DFT results

clean RuAl(110) slab, surface Ru atom (bonded to 6 Al and 4 Ru, and to O of the adsorbate; 0.1 Å above the adsorbate-free surface's top heavy atom) beside intact adsorbed WOCl4, coverage 1.00 per nm² | RPBE ΔSCF on r2SCAN+rVV10 geometries (remark: its lab check passed, but had no case like this; at best metastable, as a reacted form is lower) | Ru 3d5/2 relative binding energy (substrate line set to zero) 0.02 eV